{"formula": "alpha-quartz SiO2", "sg": "P3221", "case": "C on O's site next to C on Si's site, charge 0, atom: C with 1 C at 1.36 Å, 1 O at 1.40 Å and 1 Si at 1.88 Å, part of the defect", "xc": "r2SCAN ΔSCF", "remark": "such values missed their lab check", "C 1s BE shift referenced to the carbon-on-silicon defect with charge 0 [eV]": -6.88, "initial-state contribution to the C 1s core-level shift relative to substitutional C on the Si site in charge state 0 [eV]": -5.94, "final-state contribution to the C 1s core-level shift relative to C on the Si site in charge state 0 [eV]": -0.94}
{"formula": "Si₀.₅Ge₀.₅(100)-p(2×2) (clean, asymmetric-dimer model)", "case": "C atom (in C2H6Al; bonded to 3 H and Al) of reacted AlMe3 (split into C2H6Al (on Ge and Si) and CH3 (on Si)), coverage = 0.82/nm2", "xc": "r2SCAN ΔSCF on r2SCAN+rVV10 geometries", "remark": "not checked against measurements; one random arrangement of the alloy; other products may be lower", "C 1s BE shift from the vapor-phase AlMe3 value for C with bonds to 3 H and Al [eV]": -0.70, "C 1s BE shift (initial-state only, vs. C bound to 3 H and Al in Me3Al gas) [eV]": 1.44, "final-state (screening) part of the C 1s shift (relative to C bonded to 3 H and Al in gaseous AlMe3) [eV]": -2.14}
{"formula": "clean W(110) surface", "case": "C atom (in C8H24N4Ta; bonded to 3 H and N; C-N 1.47 Å; one of 6 alike) of reacted Ta(NMe2)5 (split into C8H24N4Ta (on W) and C2H6N (on W)), coverage = 0.88/nm2", "xc": "r2SCAN ΔSCF on r2SCAN+rVV10 geometries", "remark": "not checked against measurements; other products may be lower", "C 1s BE shift (adsorbate-free surface WF added, ref. C bonded to 3 H and N in PDMAT gas) [eV]": -0.34, "initial-state part of the C 1s shift (relative to C bonded to 3 H and N in gaseous Ta(NMe2)5, after adding the adsorbate-free surface's work function) [eV]": 1.95, "final-state (screening) part of the C 1s shift (relative to C bonded to 3 H and N in gaseous Ta(NMe2)5, after adding the adsorbate-free surface's work function) [eV]": -2.29}
{"formula": "clean (110) surface of RuAl", "case": "C atom (bonded to 2 O, and to Ru of the surface) of intact adsorbed CO2, coverage = 1.00/nm2", "xc": "r2SCAN ΔSCF on r2SCAN+rVV10 geometries", "remark": "not checked against measurements", "C 1s BE shift from C with 2 bonded O neighbors in CO₂ vapor (WF of the adsorbate-free surface added) [eV]": -5.90, "carbon 1s chemical shift (initial-state part, relative to carbon bonded to 2 O in CO₂ vapour, after adding the work function of the surface without adsorbates) [eV]": -0.89, "C 1s binding-energy shift due to final-state effects, relative to carbon bonded to 2 oxygen atoms in gaseous CO₂, after adding the work function of the surface without adsorbates [eV]": -5.01}
{"formula": "bare Ru(0001)", "case": "C atom (bonded to 3 H and Si; one of 3 alike) of intact adsorbed SiMe3(OEt), coverage 0.99 per nm²", "xc": "r2SCAN ΔSCF on r2SCAN+rVV10 geometries", "remark": "not checked against measurements; at best metastable, as a reacted form is lower; the hole is probably overscreened in this small cell; a charge-transfer final state, so the main line may lie higher", "core-level C 1s binding-energy shift (relative to C bonded to 3 H and Si in gaseous SiMe3(OEt), after adding the adsorbate-free surface's work function) [eV]": 0.43, "final-state (screening) part of the C 1s shift (relative to C bonded to 3 H and Si in gaseous SiMe3(OEt), after adding the adsorbate-free surface's work function) [eV]": -1.26}
{"formula": "Si(100)(2×1) with 0.5 ML OH and 0.5 ML H paired on each dimer, with OH confined to one side of the row", "case": "C atom (bonded to 3 H and Al; one of 3 alike) of intact adsorbed AlMe3, coverage = 0.85/nm2", "xc": "HSE06 ΔSCF on r2SCAN+rVV10 geometries", "remark": "not checked against measurements; at best metastable, as a reacted form is lower", "C 1s BE shift from the vapor-phase AlMe3 value for C with bonds to 3 H and Al [eV]": -2.28}
{"formula": "SiO2 on the polar faces of 4H-SiC (model 4)", "case": "C atom (bonded to 1 C at 1.53 Å and 3 Si at 1.98 to 1.99 Å; 1.6 Å from the defect's centre; 3.2 Å into the 4H-SiC from the interface at the C face (000-1) of 4H-SiC) at a Si vacancy (charge +2; 3.9 Å into the 4H-SiC from the interface at the C face (000-1) of 4H-SiC) in a stack", "xc": "PBEsol ΔSCF on HSE06 geometries", "remark": "atoms' shifts narrowly missed their lab check; one small model of the interface; atoms move off their sites", "defect-induced shift in the C 1s binding energy of the same atom [eV]": 1.64, "ΔEB^initial(C 1s) vs. the same atom without the defect [eV]": 1.84, "core-hole screening contribution to the C 1s shift with respect to the same atom in the absence of the defect [eV]": -0.20}
{"formula": "clean (101̄0) surface of AlN", "case": "C atom (bonded to 3 H and Al; one of 2 alike) of intact adsorbed AlMe3, coverage = 1.08/nm2", "xc": "HSE06 ΔSCF on r2SCAN+rVV10 geometries", "remark": "not checked against measurements; at best metastable, as a reacted form is lower", "C 1s BE shift from the vapor-phase AlMe3 value for C with bonds to 3 H and Al [eV]": -1.55}
{"formula": "clean Mo(110) surface", "case": "C atom (bonded to H and 2 C, and to 3 Mo of the surface) of intact adsorbed Pt(MeCp)Me3, coverage = 0.89/nm2", "xc": "r2SCAN ΔSCF on r2SCAN+rVV10 geometries", "remark": "not checked against measurements; partly dissociated, with a bond stretched by over 18%", "core-level C 1s binding-energy shift (relative to C bonded to H, 2 C and Pt in gaseous Pt(MeCp)Me3, 1.41, 1.43 and 2.33 Å from its heavy neighbours, after adding the adsorbate-free surface's work function) [eV]": -1.19, "initial-state part of the C 1s shift (relative to C bonded to H, 2 C and Pt in gaseous Pt(MeCp)Me3, 1.41, 1.43 and 2.33 Å from its heavy neighbours, after adding the adsorbate-free surface's work function) [eV]": 1.17, "final-state (screening) part of the C 1s shift (relative to C bonded to H, 2 C and Pt in gaseous Pt(MeCp)Me3, 1.41, 1.43 and 2.33 Å from its heavy neighbours, after adding the adsorbate-free surface's work function) [eV]": -2.36}
{"formula": "clean Rh(111) surface", "case": "C atom (bonded to H, O and 2 C) of intact adsorbed AlMe2(OiPr), coverage = 1.01/nm2", "xc": "r2SCAN ΔSCF on r2SCAN+rVV10 geometries", "remark": "not checked against measurements; partly dissociated, with a bond stretched by over 18%; at best metastable, as a reacted form is lower", "core-level C 1s binding-energy shift (relative to C bonded to H, O and 2 C in gaseous AlMe2(OiPr), after adding the adsorbate-free surface's work function) [eV]": -0.82, "initial-state part of the C 1s shift (relative to C bonded to H, O and 2 C in gaseous AlMe2(OiPr), after adding the adsorbate-free surface's work function) [eV]": 1.36, "final-state (screening) part of the C 1s shift (relative to C bonded to H, O and 2 C in gaseous AlMe2(OiPr), after adding the adsorbate-free surface's work function) [eV]": -2.18}
{"formula": "amorphous HfO₂ with a surface OH density of 6.7 nm⁻²", "case": "C atom (bonded to 3 H and Si; one of 3 alike) of intact adsorbed SiMe3(OEt), coverage = 0.84/nm2", "xc": "HSE06 ΔSCF on r2SCAN+rVV10 geometries", "remark": "not checked against measurements; one small patch, and a learned potential made the glass", "core-level C 1s binding-energy shift (relative to C bonded to 3 H and Si in gaseous SiMe3(OEt)) [eV]": -0.96}
{"formula": "Ir(111) surface with a 1/4 ML (2×2) oxygen overlayer in fcc hollow sites", "case": "C atom (bonded to O and 2 C) of intact adsorbed acetylacetone (enol), coverage = 0.98/nm2", "xc": "r2SCAN ΔSCF on r2SCAN+rVV10 geometries", "remark": "not checked against measurements; a bond of the surface opens", "core-level C 1s binding-energy shift (relative to C bonded to O and 2 C in gaseous Hacac, 1.25, 1.43 and 1.50 Å from its heavy neighbours, after adding the adsorbate-free surface's work function) [eV]": -1.46, "initial-state part of the C 1s shift (relative to C bonded to O and 2 C in gaseous Hacac, 1.25, 1.43 and 1.50 Å from its heavy neighbours, after adding the adsorbate-free surface's work function) [eV]": 1.30, "final-state (screening) part of the C 1s shift (relative to C bonded to O and 2 C in gaseous Hacac, 1.25, 1.43 and 1.50 Å from its heavy neighbours, after adding the adsorbate-free surface's work function) [eV]": -2.76}
{"formula": "4H-silicon carbide", "case": "C self-interstitial neighboring a C self-interstitial, 4H polytype, charge 0, on the C site with 4 Si at 1.88 to 1.90 Å, atom: C with 2 C at 1.35 to 1.45 Å and 2 Si at 1.75 to 2.16 Å, part of the defect", "xc": "HSE06 ΔSCF on r2SCAN geometries", "remark": "such values missed their lab check", "ΔEB(C 1s) relative to the perfect-crystal C site average [eV]": 0.24}
{"formula": "alpha-alumina", "case": "C at the Al position neighboring a H interstitial defect, charge +2, atom: C with 3 O at 1.29 Å, part of the defect", "xc": "HSE06 ΔSCF on r2SCAN geometries", "remark": "such values missed their lab check", "C 1s BE shift referenced to the carbon-on-aluminum defect with charge +1 [eV]": 0.37}
{"formula": "bare CoSi2(111), ending in a Si-Co-Si trilayer", "case": "C atom (bonded to 3 H and N; one of 8 alike) of intact adsorbed Zr(NMe2)4, coverage 0.91 per nm²", "xc": "RPBE ΔSCF on r2SCAN+rVV10 geometries", "remark": "not checked against measurements", "C 1s photoemission binding-energy shift ΔEb from the C site bonded to 3 H and N in the gas-phase TDMAZr precursor, corrected by adding the surface's pre-adsorption work function [eV]": -0.26}
{"formula": "clean (101̄0) surface of GaN", "case": "C atom (in C2H6ClSi; bonded to 3 H and Si; one of 2 alike) of reacted SiMe3Cl (split into C2H6ClSi (on Ga and N) and CH3 (on Ga)), coverage = 1.01/nm2", "xc": "r2SCAN ΔSCF on r2SCAN+rVV10 geometries", "remark": "not checked against measurements; other products may be lower", "C 1s BE shift referenced to C attached to 3 H and one Si in chlorotrimethylsilane vapor [eV]": -0.79, "initial-state part of the C 1s shift (relative to C bonded to 3 H and Si in gaseous SiMe3Cl) [eV]": 0.59, "final-state (screening) part of the C 1s shift (relative to C bonded to 3 H and Si in gaseous SiMe3Cl) [eV]": -1.38}